Calculated properties

cubic diamond (carbon), tungsten at a substitutional site, charge q = 0, 2S = 2, n_def = 1×10²⁰ cm⁻³ by r2SCAN + T-matrix and Boltzmann transport (remark: this method missed its lab check; leaves out scattering by the defect's spin or reorientation) -> avg. phonon-defect scattering rate (ΔIFC only, f = 4 THz) 0.58 ns⁻¹, avg. phonon-defect scattering rate (ΔIFC only, f = 6 THz) 3.2 ns⁻¹, avg. phonon-defect scattering rate (ΔIFC only, f = 8 THz) 13 ns⁻¹, avg. phonon-defect scattering rate (ΔIFC only, f = 12 THz) 220 ns⁻¹, avg. phonon-defect scattering rate (ΔIFC only, f = 16 THz) 200 ns⁻¹, avg. phonon-defect scattering rate (ΔIFC only, f = 24 THz) 120 ns⁻¹
diamond cubic silicon, tellurium at a substitutional site, defect charge +1, spin moment 1 μ_B, 1×10²⁰ defects per cm³, phonon-electron scattering not included by r2SCAN + T-matrix and Boltzmann transport (remark: this method missed its lab check on dopants that give free carriers; leaves out scattering by the defect's spin or reorientation; sensitive to a small gap between the defect's levels) -> avg. phonon-defect scattering rate (ΔIFC only, f = 1 THz) 0.20 ns⁻¹, avg. phonon-defect scattering rate (ΔIFC only, f = 1.5 THz) 1.2 ns⁻¹, avg. phonon-defect scattering rate (ΔIFC only, f = 2 THz) 4.8 ns⁻¹, avg. phonon-defect scattering rate (ΔIFC only, f = 3 THz) 99 ns⁻¹, avg. phonon-defect scattering rate (ΔIFC only, f = 4 THz) 120 ns⁻¹, avg. phonon-defect scattering rate (ΔIFC only, f = 6 THz) 69 ns⁻¹
3C-silicon carbide, arsenic interstitial, q = +1, S = 2/2, without phonon–carrier scattering, n_def = 1×10²⁰ cm⁻³ by r2SCAN + T-matrix and Boltzmann transport (remark: this method missed its lab check on dopants that give free carriers; the defect's scattering is probably a little low; leaves out scattering by the defect's spin or reorientation) -> avg. phonon-defect scattering rate (ΔIFC only, f = 2 THz) 0.97 ns⁻¹, avg. phonon-defect scattering rate (ΔIFC only, f = 3 THz) 7.6 ns⁻¹, avg. phonon-defect scattering rate (ΔIFC only, f = 4 THz) 66 ns⁻¹, avg. phonon-defect scattering rate (ΔIFC only, f = 6 THz) 180 ns⁻¹, avg. phonon-defect scattering rate (ΔIFC only, f = 8 THz) 190 ns⁻¹, avg. phonon-defect scattering rate (ΔIFC only, f = 12 THz) 120 ns⁻¹
w-aluminum nitride, arsenic incorporated on the aluminum sublattice, neutral, defect concentration 1 × 10²⁰ cm⁻³ by HSE06 (partly with r2SCAN force constants) + T-matrix and Boltzmann transport (remark: the same calculation in r2SCAN missed its lab check) -> avg. phonon-defect scattering rate (ΔIFC only, f = 2 THz) 2.1 ns⁻¹, avg. phonon-defect scattering rate (ΔIFC only, f = 3 THz) 19 ns⁻¹, avg. phonon-defect scattering rate (ΔIFC only, f = 4 THz) 140 ns⁻¹, avg. phonon-defect scattering rate (ΔIFC only, f = 6 THz) 120 ns⁻¹, avg. phonon-defect scattering rate (ΔIFC only, f = 8 THz) 98 ns⁻¹, avg. phonon-defect scattering rate (ΔIFC only, f = 12 THz) 88 ns⁻¹
zinc blende gallium(III) arsenide [F-43m], cadmium incorporated on the gallium sublattice, net charge -1 per defect, number density 1 x 10^20/cm^3, scattering by free charge carriers excluded by r2SCAN + T-matrix and Boltzmann transport (remark: this method missed its lab check on dopants that give free carriers; the defect's scattering is probably a little low) -> avg. phonon-defect scattering rate (ΔIFC only, f = 0.5 THz) 0.012 ns⁻¹, avg. phonon-defect scattering rate (ΔIFC only, f = 1 THz) 0.26 ns⁻¹, avg. phonon-defect scattering rate (ΔIFC only, f = 1.5 THz) 4.6 ns⁻¹, avg. phonon-defect scattering rate (ΔIFC only, f = 2 THz) 67 ns⁻¹, avg. phonon-defect scattering rate (ΔIFC only, f = 3 THz) 33 ns⁻¹, avg. phonon-defect scattering rate (ΔIFC only, f = 4 THz) 1.0 ns⁻¹
ZB indium(III) phosphide, lithium incorporated on the indium sublattice, net charge -2 per defect, number density 1 x 10^20/cm^3, scattering by free charge carriers excluded by r2SCAN + T-matrix and Boltzmann transport (remark: this method missed its lab check on dopants that give free carriers; the defect's scattering is probably a little low; the change in the bonds probably reaches beyond the atoms calculated) -> avg. phonon-defect scattering rate (ΔIFC only, f = 0.5 THz) 0.068 ns⁻¹, avg. phonon-defect scattering rate (ΔIFC only, f = 1 THz) 1.8 ns⁻¹, avg. phonon-defect scattering rate (ΔIFC only, f = 1.5 THz) 27 ns⁻¹, avg. phonon-defect scattering rate (ΔIFC only, f = 2 THz) 49 ns⁻¹, avg. phonon-defect scattering rate (ΔIFC only, f = 3 THz) 47 ns⁻¹
wurtzite indium(III) nitride, zinc incorporated on the indium sublattice, net charge -1 per defect, number density 1 x 10^20/cm^3, scattering by free charge carriers excluded by HSE06 (partly with r2SCAN force constants) + T-matrix and Boltzmann transport (remark: the same calculation in r2SCAN missed its lab check on dopants that give free carriers; the defect's scattering is probably a little low) -> avg. phonon-defect scattering rate (ΔIFC only, f = 0.5 THz) 0.0019 ns⁻¹, avg. phonon-defect scattering rate (ΔIFC only, f = 1 THz) 0.040 ns⁻¹, avg. phonon-defect scattering rate (ΔIFC only, f = 1.5 THz) 0.26 ns⁻¹, avg. phonon-defect scattering rate (ΔIFC only, f = 2 THz) 1.0 ns⁻¹, avg. phonon-defect scattering rate (ΔIFC only, f = 3 THz) 15 ns⁻¹, avg. phonon-defect scattering rate (ΔIFC only, f = 4 THz) 21 ns⁻¹
α-germanium, copper at a substitutional site, net charge -3 per defect, number density 1 x 10^20/cm^3, scattering by free charge carriers excluded by HSE06 (partly with r2SCAN force constants) + T-matrix and Boltzmann transport (remark: the same calculation in r2SCAN missed its lab check on dopants that give free carriers; from a small supercell, whose images affect the defect strongly) -> avg. phonon-defect scattering rate (ΔIFC only, f = 0.5 THz) 0.070 ns⁻¹, avg. phonon-defect scattering rate (ΔIFC only, f = 1 THz) 1.3 ns⁻¹, avg. phonon-defect scattering rate (ΔIFC only, f = 1.5 THz) 11 ns⁻¹, avg. phonon-defect scattering rate (ΔIFC only, f = 2 THz) 110 ns⁻¹, avg. phonon-defect scattering rate (ΔIFC only, f = 3 THz) 60 ns⁻¹, avg. phonon-defect scattering rate (ΔIFC only, f = 4 THz) 15 ns⁻¹
zinc blende Ge0.5Si0.5, magnesium incorporated on the germanium sublattice, ordered configuration, charge state 0, spin S = 2/2, n_def = 1 × 10²⁰ cm⁻³ by r2SCAN + T-matrix and Boltzmann transport (remark: this method missed its lab check; leaves out scattering by the defect's spin or reorientation; the change in the bonds probably reaches beyond the atoms calculated; rough, as its electronic state depends on the k-points; the real, disordered material conducts heat much less well; sensitive to a small gap between the defect's levels) -> avg. phonon-defect scattering rate (ΔIFC only, f = 0.5 THz) 0.055 ns⁻¹, avg. phonon-defect scattering rate (ΔIFC only, f = 1 THz) 0.98 ns⁻¹, avg. phonon-defect scattering rate (ΔIFC only, f = 1.5 THz) 7.1 ns⁻¹, avg. phonon-defect scattering rate (ΔIFC only, f = 2 THz) 120 ns⁻¹, avg. phonon-defect scattering rate (ΔIFC only, f = 3 THz) 110 ns⁻¹, avg. phonon-defect scattering rate (ΔIFC only, f = 4 THz) 83 ns⁻¹
wurtzite ZnO [P63mc], Fe on Zn's site, charge +1, 5 unpaired electrons, no free-carrier scattering, 1e20 defects/cm³ by HSE06 (partly with r2SCAN force constants) + T-matrix and Boltzmann transport (remark: the same calculation in r2SCAN missed its lab check on dopants that give free carriers; the defect's scattering is probably a little low; leaves out scattering by the defect's spin or reorientation; the longest shear waves are probably too slow) -> avg. phonon-defect scattering rate (ΔIFC only, f = 0.5 THz) 0.0027 ns⁻¹, avg. phonon-defect scattering rate (ΔIFC only, f = 1 THz) 0.042 ns⁻¹
zinc-blende GaP [F-43m], Sb on Ga's site, charge +2, no free-carrier scattering, 1e20 defects/cm³ by r2SCAN + T-matrix and Boltzmann transport (remark: this method missed its lab check on dopants that give free carriers; the defect's scattering is probably a little low) -> avg. phonon-defect scattering rate (ΔIFC only, f = 0.5 THz) 0.0017 ns⁻¹, avg. phonon-defect scattering rate (ΔIFC only, f = 1 THz) 0.033 ns⁻¹, avg. phonon-defect scattering rate (ΔIFC only, f = 1.5 THz) 0.19 ns⁻¹, avg. phonon-defect scattering rate (ΔIFC only, f = 2 THz) 0.88 ns⁻¹, avg. phonon-defect scattering rate (ΔIFC only, f = 3 THz) 26 ns⁻¹
cubic BAs [F-43m], C on B's site, charge +1, no free-carrier scattering, 1e20 defects/cm³ by HSE06 (partly with r2SCAN force constants) + T-matrix and Boltzmann transport (remark: the same calculation in r2SCAN missed its lab check on dopants that give free carriers) -> avg. phonon-defect scattering rate (ΔIFC only, f = 1.5 THz) 0.0044 ns⁻¹, avg. phonon-defect scattering rate (ΔIFC only, f = 2 THz) 0.017 ns⁻¹, avg. phonon-defect scattering rate (ΔIFC only, f = 3 THz) 0.13 ns⁻¹, avg. phonon-defect scattering rate (ΔIFC only, f = 4 THz) 0.76 ns⁻¹, avg. phonon-defect scattering rate (ΔIFC only, f = 6 THz) 5.8 ns⁻¹, avg. phonon-defect scattering rate (ΔIFC only, f = 8 THz) 5.0 ns⁻¹
cubic boron phosphide, zirconium incorporated on the boron sublattice, q = +1, Zr relaxed off-site, no electron–phonon scattering, defect density 1e20 cm⁻³ by HSE06 (partly with r2SCAN force constants) + T-matrix and Boltzmann transport (remark: the same calculation in r2SCAN missed its lab check on dopants that give free carriers; from a small supercell, whose images affect the defect strongly) -> avg. phonon-defect scattering rate (ΔIFC only, f = 1.5 THz) 0.14 ns⁻¹, avg. phonon-defect scattering rate (ΔIFC only, f = 2 THz) 0.46 ns⁻¹, avg. phonon-defect scattering rate (ΔIFC only, f = 3 THz) 2.6 ns⁻¹, avg. phonon-defect scattering rate (ΔIFC only, f = 4 THz) 9.7 ns⁻¹, avg. phonon-defect scattering rate (ΔIFC only, f = 6 THz) 190 ns⁻¹, avg. phonon-defect scattering rate (ΔIFC only, f = 8 THz) 160 ns⁻¹
β-gallia, aluminum incorporated on the gallium sublattice, 1 × 10²⁰ charge-neutral defects per cm³ on tetrahedral gallium sites by HSE06 (partly with r2SCAN force constants) + T-matrix and Boltzmann transport (remark: the same calculation in r2SCAN missed its lab check; the longest shear waves are probably too slow) -> avg. phonon-defect scattering rate (ΔIFC only, f = 1 THz) 0.0075 ns⁻¹
c-boron nitride, gallium incorporated on the boron sublattice, neutral, defect concentration 1 × 10²⁰ cm⁻³ by PBEsol (partly with r2SCAN force constants) + T-matrix and Boltzmann transport (remark: the same calculation in r2SCAN missed its lab check) -> avg. phonon-defect scattering rate (ΔIFC only, f = 3 THz) 0.041 ns⁻¹, avg. phonon-defect scattering rate (ΔIFC only, f = 4 THz) 0.14 ns⁻¹, avg. phonon-defect scattering rate (ΔIFC only, f = 6 THz) 0.84 ns⁻¹, avg. phonon-defect scattering rate (ΔIFC only, f = 8 THz) 3.7 ns⁻¹, avg. phonon-defect scattering rate (ΔIFC only, f = 12 THz) 53 ns⁻¹, avg. phonon-defect scattering rate (ΔIFC only, f = 16 THz) 92 ns⁻¹
beta-Si3N4 [P63/m], interstitial Mg, charge +2, no free-carrier scattering, 1e20 defects/cm³ by r2SCAN + T-matrix and Boltzmann transport (remark: this method missed its lab check on dopants that give free carriers; the defect's scattering is probably a little low; this method makes the pure crystal's conductivity far too high; rough, as an atom is too loosely held to be harmonic) -> avg. phonon-defect scattering rate (ΔIFC only, f = 2 THz) 0.49 ns⁻¹, avg. phonon-defect scattering rate (ΔIFC only, f = 3 THz) 5.6 ns⁻¹, avg. phonon-defect scattering rate (ΔIFC only, f = 4 THz) 5.4 ns⁻¹, avg. phonon-defect scattering rate (ΔIFC only, f = 6 THz) 14 ns⁻¹, avg. phonon-defect scattering rate (ΔIFC only, f = 8 THz) 37 ns⁻¹, avg. phonon-defect scattering rate (ΔIFC only, f = 12 THz) 50 ns⁻¹